First-principles data

[DFT (PBEsol)] Cu1 Zn1 (R-3m), (10-10) slab, 4.5 Å film: surface energy per unit area = 1.32 J m⁻²
[HSE06@PBE] Cl1 H2 Na1 O1 (Cmcm): calculated band-gap energy = 6.31 eV
[PET-OMAD-S (machine-learned potential)] Co2ZrSi2 (I4/mmm): volume = 13.1 Å³ per atom
[DFT (PBEsol)] Al2 Ga1 N4 Y1 (C2/m), (010) slab, 4.6 Å film: surface energy per unit area = 2.47 J m⁻²
[MACE-MPA-0+D3(BJ) (machine-learned potential)] Cd1 Cl8 Mg2 Zn1 (P-1): volume = 22.4 Å³ per atom
[DFT (PBE)] Pt1 Sn4 (Ccce), (001) slab, 6.4 Å film: electronic density of states near the Fermi level (within about 0.2 eV) = 0.482 states/eV per atom
[DFT (PBE)] Ge4 Si1 (C2/m), neutral silicon-site vacancy (V_Si), 30-atom cell, Si-rich (remark: doubtful: it includes the strain energy of another functional's geometry): E_f = 1.64 eV
[r2SCAN+rVV10] LiNbO3-type MgSiO3, (11-20) slab, 9.7 Å film (remark: doubtful: it includes the strain energy of another functional's geometry): surface energy per unit area = 1.67 J m⁻²
[PET-OMat-S (machine-learned potential)] Co1 Ni4 (C2/m): volume = 10.8 Å³ per atom
[DFT (PBE)] GaSb-I, (110) slab, 4.4 Å film: surface energy per unit area = 0.36 J m⁻²
[GFN1-xTB (tight binding)] C1 Si10 Sn1 (C222): aggregate compressional wave velocity VP = 7.624 km s⁻¹, transverse sound velocity vt of the polycrystalline aggregate = 4.167 km s⁻¹, elastic-constant Debye temperature TD = 507.6 K
[DFT (LDA)] In2 N7 Sc5 (Immm), mercury dopant on an indium site (Hg_In), 1 in 4 (remark: doubtful: the moment doesn't fit the electron count, so bands are partly filled on this k-mesh): M_tot per cell = 0.548 Bohr magnetons, largest local spin magnetic moment μ_spin = 0.088 Bohr magnetons